## a vacancy of N at the 180° domain wall on (10-10) in wurtzite AlN, the zigzag inversion boundary IDB*, charge +1, one defect per 185 Å² of wall
LDA on r2SCAN+rVV10 geometries results
remark: not checked against measurements; uncorrected for its images' field, which can attract the wall
defect–domain-wall binding energy (positive = attractive): 0.214 eV
absolute value of the defect energy difference between the two domains: 0.000 eV

## monoclinic NbCl5 (C2/m)
optB88-vdW//rev-vdW-DF2 results
remark: not checked against measurements; has imaginary modes
E_f: -1.5 eV atom⁻¹
experimental value: formation enthalpy -787 kJ/mol (298 K)

## an isolated pair of neutral Ca and Pb atoms, lowest electronic state found, head-on collision, by centre-of-mass energy
scalar-relativistic MP2 results
remark: not checked against measurements
minimum internuclear distance at a collision energy of 300 eV: 0.895 Å
minimum internuclear distance at a collision energy of 1000 eV: 0.646 Å
minimum internuclear distance at a collision energy of 3000 eV: 0.4542 Å

## Cu diffusion along the Σ3 (112)[1-10] symmetric tilt grain boundary in fcc Al
PBEsol results
remark: the same calculation in r2SCAN missed its lab check
diffusion activation energy along [1-10], including any defect formation: 0.67 eV
diffusion activation energy along [11-1], including any defect formation: 1.30 eV

## fluorinated m-HfO2(-111) (18.3 F/nm²) with adsorbed HF, molecular adsorbate, areal density 0.76 nm⁻²
r2SCAN+rVV10 results
remark: the surface is metastable, as it has a lower form; a bond of the surface opens
substrate deformation energy E_def,sub: 0.55 eV
adsorbate deformation energy: 0.17 eV
interaction energy between the distorted adsorbate and distorted surface: -1.54 eV
change in nonlocal dispersion energy on adsorption: -0.13 eV
change in vibrational zero-point energy (ZPE) due to adsorption: 0.08 eV
highest normal-mode wavenumber of the adsorbate in the harmonic approximation: 2533 1/cm

## Hf on Se's site in free-standing monolayer 2H-WSe2
rev-vdW-DF2 results
remark: not checked against measurements
formation energy when neutral (from hcp Hf and solid Se): 2.89 eV

## isolated Sn⁰–Re⁰ atom pair, most stable electronic state found within the spin-unrestricted approach
scalar-relativistic r2SCAN results
spin-squared expectation value ⟨S²⟩ at 0.9 Å: 0.75
spin-squared expectation value ⟨S²⟩ at 1 Å: 0.75
spin-squared expectation value ⟨S²⟩ at 1.1 Å: 0.76
spin-squared expectation value ⟨S²⟩ at 1.2 Å: 0.76
spin-squared expectation value ⟨S²⟩ at 1.3 Å: 0.76
spin-squared expectation value ⟨S²⟩ at 1.4 Å: 0.84

## C49 HfSi2 (Cmcm), r2SCAN structure, axes c < a < b
r2SCAN+SOC results
resistivity–mean free path product for transport along a, constant-λ approximation: 20.4 ×10⁻¹⁶ Ω m²
ρ₀λ product along b (constant mean free path approximation): 41.4 ×10⁻¹⁶ Ω m²
ρλ along the c axis at constant λ: 16.6 ×10⁻¹⁶ Ω m²
constant-mean-free-path ρλ (harmonic mean over the three principal axes): 22.5 ×10⁻¹⁶ Ω m²

## bixbyite In2O3 (Ia-3), S-for-O substitution (S_O), spin-polarized, total moment 0 μB at charge state +2 and 1 μB at charge state +1
HSE06 results
remark: one charge is never the lowest (negative U); such values missed their lab check
E(q = +2, R_eq of q = +1) − E(q = +2, R_eq of q = +2): 2.38 eV
S (q = +2, from the q = +1 geometry): 51
accepting-mode phonon energy ħΩ for charge state +2, along the +2/+1 configuration coordinate: 45 meV
accepting-mode phonon energy ħΩ for charge state +1, along the +2/+1 configuration coordinate: 23 meV

## gas-phase reaction Al(CH3CH(CH3)O)Cl2 → Al(CH3CH(CH3)O)Cl + Cl
rev-vdW-DF2//PBE0-D3(BJ) results
remark: not checked against measurements
Δ_rH(298 K): 468.4 kJ/mol

## cyclo[CH(O)CH2CH2CHCHCH2CH2CH]* + O* → cyclo[CCH2CH2CH(O)CHCH2CH2CH]* + OH* on Rh(111)
harmonic transition-state theory on rev-vdW-DF2 results
remark: this method missed its lab check on barriers
log10 k_fwd (s⁻¹ per site, unit coverages) at 200 °C: 3.7
log10 k_fwd (s⁻¹ per site, unit coverages) at 300 °C: 5.4
log10 k_fwd (s⁻¹ per site, unit coverages) at 400 °C: 6.6
300 °C reverse rate constant per site at unit coverages, log10(k/s⁻¹): 2.9

## amorphous SiO2 surface with an OH density of 4.1 nm⁻², reaction O-H* + Hf(NO3)4 → O-Hf(NO3)3* + HNO3 at a full inhibitor layer of bis(dimethylamino)dimethylsilane (bound by SiMe2(NMe2)2 + H* → SiC4H12N* + C2H7N; 2.1 per nm²), less one molecule per cell,, in-plane cell area 1.45 nm², pressure of the gas 10 Pa
transition-state theory on HSE06-D3(BJ)//r2SCAN+rVV10 results
remark: not checked against measurements; one patch of a glass that a learned potential made; the reference layer relaxed to a lower form; the slab has a lower form; with estimated vibrations
Arrhenius parameter E_a for the rate constant from the adsorbed state at 250 °C: 0.26 eV
base-10 logarithm of the unimolecular rate constant from the adsorbed state in s⁻¹ at 250 °C: 8.6
log10 k_r (reverse reaction, k_r in s⁻¹) at 250 °C: 13.0
decadic logarithm of the reaction probability per incident molecule at 250 °C: -2.3

## Zn grown pseudomorphically on the clean TiC(100) surface, 3 monolayers
r2SCAN+rVV10 results
work function: 3.60 eV
minimum first-layer–substrate C distance: 2.00 Å
Bader charge per atom in the first layer: 0.17 e
magnitude of the Hirshfeld spin moment per top-layer atom: 0.00 Bohr magnetons

## the reaction Me-amd* → CH3NC(CH3)NCH2* + H* on Ru/Si-terminated CsCl-type RuSi(110), Me-amd: N,N'-dimethylacetamidinate
r2SCAN+rVV10//rev-vdW-DF2 results
remark: not checked against measurements
energy of reaction with all species adsorbed separately: 0.54 eV

## isolated Kr⁰–Hf⁰ atom pair, head-on impact, CM-frame energies, lowest electronic state obtained
scalar-relativistic Hartree-Fock results
remark: not checked against measurements; lacks spin-orbit coupling, which matters here
minimum internuclear distance at a collision energy of 1 eV: 2.715 Å
minimum internuclear distance at a collision energy of 3 eV: 2.253 Å
minimum internuclear distance at a collision energy of 10 eV: 1.863 Å
minimum internuclear distance at a collision energy of 30 eV: 1.536 Å
minimum internuclear distance at a collision energy of 100 eV: 1.201 Å

## SiClCH3 on the (0001) surface of cobalt
rev-vdW-DF2 results
net Bader charge of the adsorbate: 0.14 e
adsorption-induced work function change at a coverage of one adsorbate per 0.85 nm²: -0.45 eV
upper end of the adsorbate's harmonic vibrational spectrum: 3028 1/cm

## Cu(111) with an adatom, reaction CuCl2(PMe3)2* → CuCl2(PMe3)2(g) at the added Cu atom (originally bonded to 3 Cu), 1.37 nm² cell
RPBE//r2SCAN+rVV10 results
remark: not checked against measurements; a state may be metastable
desorption energy of the volatile etch product: 0.60 eV

## isolated system of two neutral arsenic atoms, head-on impact, CM-frame energies, lowest electronic state obtained
scalar-relativistic Hartree-Fock results
remark: not checked against measurements
minimum internuclear distance at a collision energy of 1 eV: 1.809 Å
minimum internuclear distance at a collision energy of 3 eV: 1.705 Å
minimum internuclear distance at a collision energy of 10 eV: 1.531 Å
minimum internuclear distance at a collision energy of 30 eV: 1.314 Å
minimum internuclear distance at a collision energy of 100 eV: 1.039 Å
minimum internuclear distance at a collision energy of 300 eV: 0.811 Å

## the reaction Ru(dmbd)(CO)* → Ru(dmbd)* + CO* on Ru(10-15), dmbd: 2,3-dimethylbutadiene
harmonic transition-state theory on RPBE//rev-vdW-DF2 results
log10 k_f(200 °C) in s⁻¹: 11.8
log10 k_f(300 °C) in s⁻¹: 12.1
log10 k_f(400 °C) in s⁻¹: 12.4
300 °C reverse rate constant per site at unit coverages, log10(k/s⁻¹): 12.6

## antiparallel bilayer of WS2 on MoS2 midway between AbA BaB and AbA CbC stacking, anion positions in capital letters, lowest plane first, strained to remove the lattice mismatch
LDA results
remark: not checked against measurements
ΔE relative to AbA BaB stacking: 27.47 meV per unit cell
interlayer distance between facing atomic planes: 3.100 Å
Δφ (electrostatic potential in vacuum, above minus below): 33.9 mV

## tetragonal ZrNi2Si2 (I4/mmm), J ⟂ [1-10] within the (110) surface plane, single crystal, Fuchs-Sondheimer-type diffuse surfaces with p = 0
r2SCAN + a Boltzmann size-effect model results
remark: not checked against measurements; its bulk resistivity comes from a calculation that missed its lab check
ρ_film (5 nm, 295 K): 15.9 micro-ohm cm
ρ_film (10 nm, 295 K): 12.2 micro-ohm cm
ρ_film (20 nm, 295 K): 10.3 micro-ohm cm

## amorphous Si3N4, surface groups: 4.3 NH2/nm² + 4.3 NH/nm², reaction [C2H4S2]H* + MoO2Cl2 → [C2H4S2]MoO2Cl* + HCl at a full inhibitor layer of 1,2-ethanedithiol (bound by ethanedithiol + NH2* → C2H5S2* + NH3; 3.4 per nm²), less one molecule per cell,, in-plane cell area 1.16 nm², pressure of the gas 10 Pa
transition-state theory on ωB97M-V//r2SCAN+rVV10 results
remark: not checked against measurements; its edge-sharing tetrahedra may be unusually reactive; one patch of a glass that a learned potential made; the reference layer relaxed to a lower form; the slab has a lower form; with estimated vibrations
Arrhenius parameter E_a for the rate constant from the adsorbed state at 400 °C: 1.22 eV
base-10 logarithm of the unimolecular rate constant from the adsorbed state in s⁻¹ at 400 °C: 5.2
log10 k_r (reverse reaction, k_r in s⁻¹) at 400 °C: 10.1
decadic logarithm of the reaction probability per incident molecule at 400 °C: -6.6

## supported Ti_3 cluster on 1L HfS2 (1T polytype), before reaction with the surface
r2SCAN+rVV10 results
remark: this method missed its lab check
energy of the heaped or upright form less the flat-lying form: 2.59 eV

## amorphous InGaZnO4 of low density (4.75 g/cm³), O atom (bonded to 1 In and 2 Ga at 1.83 to 2.12 Å), defect-free, quenched sample 2
r2SCAN with semicore states results
remark: such values missed their lab check; a learned potential made the glass
¹⁷O quadrupole coupling C_Q (eQV_zz/h): 4.93 MHz